First-principles data

1. (001) cubic YPo surface (space group Fm-3m), 12.5 Å thick film: DFT-LDA (remark: doubtful: it includes the strain energy of another functional's geometry) E_surf 0.42 J/m^2
2. (100) tetragonal MgZn2Te3 surface (space group I-4m2), 6.5 Å thick film: MACE-MPA-0+D3(BJ) (machine-learned potential) E_surf 0.43 J/m^2
3. (11-20) hexagonal HfCuZn surface (space group P-6m2), 12.8 Å thick film: GGA-PBEsol E_surf 1.97 J/m^2
4. (10-10) hexagonal Zr2NiP2 surface (space group P63/mmc), 13.0 Å thick film: r²SCAN+SOC (remark: doubtful: it includes the strain energy of another functional's geometry) E_surf 2.20 J/m^2
5. (100) tetragonal CaTaNO2 surface (space group I4/mcm), 8.1 Å thick film: HSE E_surf 1.26 J/m^2
6. (100) tetragonal In2AlN3 surface (space group I-4m2), 10.1 Å thick film: r²SCAN E_surf 1.73 J/m^2
7. (110) tetragonal RuPdGa2 surface (space group P4/mmm), 6.5 Å thick film: HSE (remark: doubtful: it includes the strain energy of another functional's geometry) E_surf 1.54 J/m^2
8. (001) orthorhombic Y6CoCu5 surface (space group Immm), 21.6 Å thick film: r²SCAN+rVV10 (remark: doubtful: it includes the strain energy of another functional's geometry) E_surf 1.30 J/m^2
9. (0001) rhombohedral Pd surface (space group R-3m), 6.8 Å thick film: HSEsol (remark: doubtful: it includes the strain energy of another functional's geometry) E_surf 1.47 J/m^2; vs experimental value: Pd (fcc, Fm-3m): mean surface energy = 2.1 J/m²
10. (11-20) hexagonal Ba2Ga3Si surface (space group P-6m2), 8.6 Å thick film: GGA-PBEsol E_surf 0.83 J/m^2
11. (010) monoclinic RbCaBrI2 surface (space group P21/m), 9.2 Å thick film: r²SCAN+SOC (remark: doubtful: it includes the strain energy of another functional's geometry) E_surf 0.20 J/m^2
12. BiVO4 (space group Pbcn), (010) surface, 17.8 Å film: DFT-LDA (remark: doubtful: it includes the strain energy of another functional's geometry) E_surf 0.47 J/m^2
13. (100) tetragonal CaPtPdGa2 surface (space group P4/nmm), 8.2 Å thick film: HISS (remark: doubtful: it includes the strain energy of another functional's geometry) E_surf 1.10 J/m^2
14. ScSH (space group P-6m2), (11-20) surface, 5.2 Å film: DFT-LDA (remark: doubtful: it includes the strain energy of another functional's geometry) E_surf 1.62 J/m^2
15. (010) monoclinic Hg2ZnTe3 surface (space group Cc), 13.5 Å thick film: GGA-PBEsol E_surf 0.24 J/m^2
16. (010) monoclinic NaBi2NbO6 surface (space group P21/c), 9.1 Å thick film: HSE E_surf 0.46 J/m^2
17. (110) tetragonal Ga2PBi surface (space group I-42d), 4.2 Å thick film: SCAN (remark: doubtful: it includes the strain energy of another functional's geometry) E_surf 0.48 J/m^2
18. (100) tetragonal K5HBr4 surface (space group I4/mmm), 9.2 Å thick film: optB88-vdW (remark: doubtful: it includes the strain energy of another functional's geometry) E_surf 0.36 J/m^2
19. (11-20) hexagonal PdWP2 surface (space group P63/mmc), 8.5 Å thick film: r²SCAN+SOC (remark: doubtful: it includes the strain energy of another functional's geometry) E_surf 1.77 J/m^2
20. (100) tetragonal Co3Pt4Ni surface (space group I4/mmm), 9.4 Å thick film: MACE-MPA-0 (machine-learned potential) E_surf 2.08 J/m^2
21. (010) monoclinic MnCO3 surface (space group P2/c), 14.3 Å thick film: PET-OMat-S+D3(BJ) (machine-learned potential) (remark: not the ground state) E_surf 0.96 J/m^2
22. (100) tetragonal Ag2In3 surface (space group P4/mbm), 7.5 Å thick film: r²SCAN E_surf 0.47 J/m^2
23. (010) orthorhombic Sc3Ir2Co surface (space group Cmmm), 6.7 Å thick film: r²SCAN E_surf 2.00 J/m^2
24. (11-20) rhombohedral Sn3P4 surface (space group R-3m), 10.2 Å thick film: GAM (remark: doubtful: it includes the strain energy of another functional's geometry) E_surf 0.30 J/m^2